Computed values

MgSc4C2S (P-6m2); DFT-PBEsol; density of states within about 0.2 eV of the Fermi level 0.537 states/eV per atom
(010)-oriented Sr2ZnAl3 surface (Cm), 4.7 Å thick film; hybrid DFT (HSE06); density of states within about 0.2 eV of the Fermi level 0.814 states/eV per atom